Calculations on the Lu_Hf-Zr_Hf complex in monoclinic HfO2 (charge 0, spin 1/2, about C1 symmetry, nucleus: O with 2 Hf at 2.11 to 2.21 Å and 1 Lu at 2.25 Å, with the most spin) with DFT-HSE06 yield a principal component of A(¹⁷O) with the smallest absolute value of 75.4 MHz, an intermediate-magnitude principal value of the ¹⁷O hyperfine tensor of 76.3 MHz, a ¹⁷O principal hyperfine coupling constant (largest in magnitude) of -283 MHz and a core-polarization contribution to the ¹⁷O isotropic hyperfine coupling constant of 101 MHz.

Calculations on the Si_Hf-H_i complex in HfZrO4 (space group Pc, No. 7) (polar orthorhombic phase, Hf and Zr in alternate (001) planes, charge 0, spin 1/2, about C1 symmetry, nucleus: O with 1 Si at 1.66 Å and 2 Zr at 2.10 to 2.28 Å, 1.66 Å from the atom with the most spin) with DFT-HSE06 (remark: this charge is never the stable one) yield a principal component of A(¹⁷O) with the smallest absolute value of -30.4 MHz, an intermediate-magnitude principal value of the ¹⁷O hyperfine tensor of -30.9 MHz, a ¹⁷O principal hyperfine coupling constant (largest in magnitude) of -58.0 MHz and a core-polarization contribution to the ¹⁷O isotropic hyperfine coupling constant of 6.63 MHz.

With DFT-HSE06, we obtain for the Cl_O-Ga_Al complex in sapphire (Al2O3) (charge 0, spin 1/2, about C1 symmetry, nucleus: O with 3 Al at 1.81 to 1.90 Å and 1 Ga at 2.03 Å, 2.03 Å from the atom with the most spin) (remark: this charge is never the stable one) a principal component of A(¹⁷O) with the smallest absolute value of -133 MHz, an intermediate-magnitude principal value of the ¹⁷O hyperfine tensor of -134 MHz, a ¹⁷O principal hyperfine coupling constant (largest in magnitude) of -188 MHz and a core-polarization contribution to the ¹⁷O isotropic hyperfine coupling constant of 12.8 MHz.

With DFT-HSE06, we obtain for the As_Si-Sn_Si complex in α-quartz SiO2 (space group P3221, No. 154) (charge 0, spin 1/2, about C1 symmetry, nucleus: O with 1 Si at 1.62 Å and 1 As at 1.79 Å, 1.79 Å from the atom with the most spin) (remark: this charge is never the stable one) a principal component of A(¹⁷O) with the smallest absolute value of -117 MHz, an intermediate-magnitude principal value of the ¹⁷O hyperfine tensor of -118 MHz, a ¹⁷O principal hyperfine coupling constant (largest in magnitude) of -214 MHz and a core-polarization contribution to the ¹⁷O isotropic hyperfine coupling constant of 24.6 MHz.

Calculations on the N_O-Si_La complex in hexagonal La2O3 (space group P-3m1, No. 164) (charge +1, spin 1/2, on the O site with 6 La at a mean 2.73 Å, about Cs symmetry, nucleus: O with 4 La at 2.35 to 2.49 Å, 4.73 Å from the atom with the most spin) with DFT-HSE06 (remark: this charge is never the stable one) yield a principal component of A(¹⁷O) with the smallest absolute value of -6.03 MHz, an intermediate-magnitude principal value of the ¹⁷O hyperfine tensor of -6.07 MHz, a ¹⁷O principal hyperfine coupling constant (largest in magnitude) of -15.5 MHz and a core-polarization contribution to the ¹⁷O isotropic hyperfine coupling constant of 2.53 MHz.

With DFT-HSE06, we obtain for Ga on Zr's site next to Si on Zr's site in monoclinic ZrO2 (space group P21/c) (charge 0, spin 1/2, about C1 symmetry, nucleus: O with 1 Si at 1.64 Å, 1 Ga at 2.04 Å and 1 Zr at 2.19 Å, 4.25 Å from the atom with the most spin) (remark: a lower, rearranged state exists) a principal component of A(¹⁷O) with the smallest absolute value of 0.20 MHz, an intermediate-magnitude principal value of the ¹⁷O hyperfine tensor of 0.28 MHz, a ¹⁷O principal hyperfine coupling constant (largest in magnitude) of -11.0 MHz and a core-polarization contribution to the ¹⁷O isotropic hyperfine coupling constant of 3.01 MHz.

Calculations on the Mg_Ga-N_O complex in β-Ga2O3 (charge +3, spin 1/2, on the O site with 3 Ga at a mean 1.91 Å and the Ga site with 6 O at a mean 2.00 Å, about C1 symmetry, nucleus: O with 1 N at 1.34 Å, 1 Ga at 1.98 Å and 1 Mg at 2.17 Å, 1.34 Å from the atom with the most spin) with DFT-HSE06 yield a principal component of A(¹⁷O) with the smallest absolute value of 4.04 MHz, an intermediate-magnitude principal value of the ¹⁷O hyperfine tensor of 6.99 MHz, a ¹⁷O principal hyperfine coupling constant (largest in magnitude) of -77.3 MHz and a core-polarization contribution to the ¹⁷O isotropic hyperfine coupling constant of 20.2 MHz.

With DFT-HSE06, we obtain for As on Ge's site in rutile GeO2 (space group P42/mnm) (charge 0, spin 1/2, about D2h symmetry, nucleus: O with 3 Ge at 1.88 to 1.89 Å, 4.35 Å from the atom with the most spin, mean of 2 alike) (remark: this charge is never the stable one) a principal component of A(¹⁷O) with the smallest absolute value of -16.8 MHz, an intermediate-magnitude principal value of the ¹⁷O hyperfine tensor of -16.9 MHz, a ¹⁷O principal hyperfine coupling constant (largest in magnitude) of -22.0 MHz and a core-polarization contribution to the ¹⁷O isotropic hyperfine coupling constant of 0.99 MHz.

With DFT-HSE06, we obtain for the Ge_Y-O_i complex in bixbyite Y2O3 (charge 0, spin 1/2, on the Y site with 6 O at a mean 2.28 Å, about C1 symmetry, nucleus: O with 4 Y at 2.24 to 2.38 Å and 1 O at 2.56 Å, 2.56 Å from the atom with the most spin) (remark: this charge is never the stable one) a principal component of A(¹⁷O) with the smallest absolute value of -6.32 MHz, an intermediate-magnitude principal value of the ¹⁷O hyperfine tensor of -6.48 MHz, a ¹⁷O principal hyperfine coupling constant (largest in magnitude) of -28.5 MHz and a core-polarization contribution to the ¹⁷O isotropic hyperfine coupling constant of 5.95 MHz.